r²SCAN on HSE06 geometries gives Mn incorporated on the La sublattice (Mn_La) in A-La₂O₃ (charge -1, spin 5/2, about C3v symmetry, nucleus: La with 7 O at 2.39 to 2.73 Å, 5.83 Å from the atom with the most spin, mean of 3 alike) (remark: hardly checked against measurements for such a metal; the isotropic part lacks core polarization) a ¹³⁹La isotropic hyperfine coupling constant of 0.52 MHz and an axial component T of the ¹³⁹La A-tensor (A∥ = a_iso + 2T) of 0.12 MHz.